crystal & space group & theory & E_form [eV per atom] \\
\hline
CeCu2Si2 & I4/mmm & revPBE & -0.6 \\
Cs3Bi2I6Cl3 & P-3m1, #164 & revTPSS & -1.2 \\